CNH$_{2}$(a) → CNH(a) + H(a) on the Al-terminated (110) face of Al$_{3}$Ti; rev-vdW-DF2 (remark: not checked against measurements); ΔE$_{rxn}$ (species adsorbed separately): 0.14 eV
scission of surface-bound COOH into surface-bound CO and OH on the Ni/Si termination of NiSi(111); optB88-vdW//rev-vdW-DF2 (remark: not checked against measurements); ΔE$_{rxn}$ (species adsorbed separately): -0.76 eV
SiCH3* + H* → CH4* + Si* step on the Si-terminated (112) facet of tetragonal MoSi2; r2SCAN+rVV10//rev-vdW-DF2 (remark: not checked against measurements; the surface itself rearranges); ΔE$_{rxn}$ (species adsorbed separately): 0.60 eV
OH-terminated amorphous Al$_{2}$O$_{3}$ (7.2 OH nm⁻²), reaction AlMe3 → AlMe2* + Me* (AlMe3 = trimethylaluminium) at a full inhibitor layer of (dimethylamino)trimethylsilane (bound by SiMe3(NMe2) + H* → SiC3H9* + C2H7N; 2.7 per nm²), less one molecule per cell,, cell footprint 1.11 nm²; ωB97M-V//r2SCAN+rVV10 (remark: not checked against measurements; one patch of a glass that a learned potential made; the slab has a lower form); energy of the adsorbed products relative to the separated reactants: -0.10 eV
OH-terminated amorphous TiO$_{2}$ (4.1 OH nm⁻²), reaction O-H* + Hf(NMe2)4 → O-Hf(NMe2)3* + HNMe2 (Hf(NMe2)4 = tetrakis(dimethylamido)hafnium) at a full inhibitor layer of pyridine (bound by pyridine + H* → C5H6N*; 1.4 per nm²), cell footprint 1.46 nm²; HSE06-D3(BJ)//r2SCAN+rVV10 (remark: not checked against measurements; includes a rearrangement of the surface; one patch of a glass that a learned potential made; the reference layer relaxed to a lower form); energy of the adsorbed products relative to the separated reactants: -2.41 eV; overall energy change of reaction from isolated reactants to isolated products: -1.64 eV
the reaction Sc(CH3NC(CH3)NCH2)Cp2* → ScCp2* + CH3NC(CH3)NCH2* on Al/Sc-terminated Al3Sc(111); rev-vdW-DF2 (remark: this method puts whole depositions too far uphill); ΔE$_{rxn}$ (species adsorbed separately): -0.46 eV
Mo(NH)Cl(ad) → Mo(HCl)N(ad) step on the Mo/N termination of β-Mo$_{2}$N(001); optB88-vdW//rev-vdW-DF2 (remark: this method puts whole depositions too far uphill); ΔE$_{rxn}$ (species adsorbed separately): 2.39 eV
clean Cu(111), reaction SiMe2(tBu)(NMe2) → SiMe2(tBu)* + NMe2* (SiMe2(tBu)(NMe2) = (tert-butyl)(dimethylamino)dimethylsilane), cell footprint 0.88 nm²; rev-vdW-DF2//r2SCAN+rVV10 (remark: not checked against measurements); energy of the adsorbed products relative to the separated reactants: -0.04 eV
CH$_{2}$NH* → CH$_{2}$N* + H* on Ru/Si-terminated RuSi(110) with the CsCl structure; optB88-vdW//rev-vdW-DF2 (remark: not checked against measurements); ΔE$_{rxn}$ (species adsorbed separately): -0.31 eV
CH$_{3}$C(O)CHC(CH$_{2}$)O* + O* -> CH$_{2}$C(O)CHC(CH$_{2}$)O* + OH* on Pt (111); RPBE//rev-vdW-DF2 (remark: not checked against measurements); ΔE$_{rxn}$ (species adsorbed separately): 0.23 eV
pristine TiN(100), reaction [C2H5O]* + HfCl4 → Cl* + [C2H5O]HfCl3 at a full inhibitor layer of ethanol (bound by EtOH → C2H5O* + ½ H2; 6.7 per nm²), cell footprint 1.78 nm²; r2SCAN+rVV10 (remark: not checked against measurements); overall energy change of reaction from isolated reactants to isolated products: 0.19 eV
clean Ru(0001), reaction Hthd → C11H19O2* + H* (by C-H scission; Hthd = 2,2,6,6-tetramethyl-3,5-heptanedione (enol)), cell footprint 1.57 nm²; optB88-vdW//r2SCAN+rVV10 (remark: not checked against measurements); reaction energy to the adsorbed products relative to the separated reactants (annealed surface): -1.93 eV
clean W(110), reaction LaCp3 → La(C5H5)2* + C5H5* (LaCp3 = tris(cyclopentadienyl)lanthanum), cell footprint 1.13 nm²; rev-vdW-DF2//r2SCAN+rVV10 (remark: not checked against measurements); energy of the adsorbed products relative to the separated reactants: -3.06 eV
formation of surface-bound Ta(N(CH$_{3}$)$_{2}$)3 and N(CH$_{3}$)$_{2}$ fragments from adsorbed Ta(N(CH$_{3}$)$_{2}$)4 on the (110) face of Al$_{3}$Ta terminated by Al atoms; RPBE//rev-vdW-DF2 (remark: this method puts whole depositions too far uphill); ΔE$_{rxn}$ (species adsorbed separately): -1.36 eV
silicon (100) surface, 2×1 dimer reconstruction, with one hydrogen atom on each dimer atom, reaction PH3 → PH2* + H* (opening one of the surface's Si-Si bonds), cell footprint 1.18 nm²; rev-vdW-DF2//r2SCAN+rVV10 (remark: not checked against measurements); energy of the adsorbed products relative to the separated reactants: -0.30 eV
a-AlN, reaction Al-N + HF → Al-F + H-N of one molecule with one Al-N bond, lowest among the bonds of this kind examined; r2SCAN on r2SCAN+rVV10 geometries (remark: the same calculation in r2SCAN+rVV10 missed its lab check on reaction energies; a learned potential made the glass; the search is unsure in glasses with a metal; the attacked bond doesn't fully break); energy change on reaction, starting from the free gas and the gas-free glass (negative when favoured): -2.58 eV
SiCl$_{3}$(a) → SiCl$_{2}$(a) + Cl(a) on the Si-terminated (111) face of NiSi$_{2}$; optB88-vdW//rev-vdW-DF2 (remark: not checked against measurements); ΔE$_{rxn}$ (species adsorbed separately): 0.09 eV
reaction AlCpCl* → Al(Cp)* + Cl* on Al-terminated RuAl(100); rev-vdW-DF2 (remark: this method puts whole depositions too far uphill); ΔE$_{rxn}$ (species adsorbed separately): 0.33 eV
the reaction C2H5* → CH3CH* + H* on Si-terminated IrSi(011) (axes b < a < c); rev-vdW-DF2 (remark: not checked against measurements); ΔE$_{rxn}$ (species adsorbed separately): 0.50 eV
clean Mo(110), reaction Ru(chd)(CO)3 → Ru(CO)3* + chd* (Ru(chd)(CO)3 = tricarbonyl(1,3-cyclohexadiene)ruthenium), cell footprint 1.12 nm²; RPBE//r2SCAN+rVV10 (remark: not checked against measurements); reaction energy to the adsorbed products relative to the separated reactants (annealed surface): -2.62 eV
amorphous SiO2 with 4.1 OH per nm², reaction O-[C4H12NSi]* + HfCp2Me2 → O-Hf(C5H5)2Me* + [C4H12NSi]Me (HfCp2Me2 = bis(cyclopentadienyl)dimethylhafnium) at a full inhibitor layer of bis(dimethylamino)dimethylsilane (bound by SiMe2(NMe2)2 + H* → SiC4H12N* + C2H7N; 2.1 per nm²), 1.45 nm² cell; rev-vdW-DF2//r2SCAN+rVV10 (remark: not checked against measurements; one patch of a glass that a learned potential made; the slab has a lower form); energy of the adsorbed products relative to the separated reactants: -0.89 eV; overall energy change of reaction from isolated reactants to isolated products: -0.33 eV
surface step Co(CH$_{2}$CHCH$_{2}$)(ads) → Co(ads) + CH$_{2}$CHCH$_{2}$(ads) on CoSi$_{2}$(111) with Si termination; RPBE//rev-vdW-DF2 (remark: this method puts whole depositions too far uphill); ΔE$_{rxn}$ (species adsorbed separately): 0.67 eV
dissociation of adsorbed COOH into adsorbed COH and O on Co(0001); optB88-vdW//rev-vdW-DF2 (remark: not checked against measurements); ΔE$_{rxn}$ (species adsorbed separately): -0.45 eV
SiBr* + H* → HBr* + Si* step on the Si-terminated (112) facet of tetragonal WSi$_{2}$; optB88-vdW//rev-vdW-DF2 (remark: not checked against measurements); ΔE$_{rxn}$ (species adsorbed separately): 1.40 eV
the reaction AlH2I* → AlH2* + I* on Al/Co-terminated CoAl(110); RPBE//rev-vdW-DF2 (remark: this method puts whole depositions too far uphill); ΔE$_{rxn}$ (species adsorbed separately): 0.08 eV
the reaction SiCl3CH3* → CH3* + SiCl3* on Si-terminated MnP-type RhSi(011) (axes b < a < c); r2SCAN+rVV10//rev-vdW-DF2 (remark: not checked against measurements); ΔE$_{rxn}$ (species adsorbed separately): -1.00 eV
OH-terminated amorphous HfO$_{2}$ (6.7 OH nm⁻²), reaction O-H* + Ru(tmm)(CO)3 → O-Ru(CO)3(tmm·H)* (Ru(tmm)(CO)3 = tricarbonyl(trimethylenemethane)ruthenium) at a full inhibitor layer of butylphosphonic acid (bound by BuPO3H2 + OH* → PC4H10O3* + H2O; 3.3 per nm²), cell footprint 1.19 nm²; ωB97M-V//r2SCAN+rVV10 (remark: not checked against measurements; one patch of a glass that a learned potential made); energy of the adsorbed products relative to the separated reactants: 0.42 eV
clean GaN (10$\bar{1}$0) facet, reaction In (adatom) + Ga (top layer) → In (top layer) + Ga (adatom) (an adatom's exchange into the top layer), cell cross-section 1.32 nm² parallel to the surface; r2SCAN+rVV10 (remark: not checked against measurements); ΔE$_{rxn}$: 0.87 eV
reaction Ni(dmap)2* → Ni(dmap)* + dmap* on Ni-terminated δ-Ni2Si(100) (axes b < a < c), dmap: 1-dimethylamino-2-propoxide; r2SCAN+rVV10//rev-vdW-DF2 (remark: this method puts whole depositions too far uphill); ΔE$_{rxn}$ (species adsorbed separately): -1.67 eV
CH$_{3}$CH$_{2}$CH$_{2}$CH(a) → CH$_{3}$CH$_{2}$CH$_{2}$C(a) + H(a) on the Si-terminated (110) face of Mo$_{3}$Si; optB88-vdW//rev-vdW-DF2 (remark: not checked against measurements); ΔE$_{rxn}$ (species adsorbed separately): 0.29 eV
C$_{2}$H$_{2}$* + O* -> CHC* + OH* on Rh (111); RPBE//rev-vdW-DF2 (remark: not checked against measurements); ΔE$_{rxn}$ (species adsorbed separately): 0.69 eV
reaction Al(CH3CH(CH2)CH3)3F* → Al(CH3CH(CH2)CH3)2F* + CH3CH(CH2)CH3* on Al-terminated γ-TiAl(110); RPBE//rev-vdW-DF2 (remark: this method puts whole depositions too far uphill); ΔE$_{rxn}$ (species adsorbed separately): -0.18 eV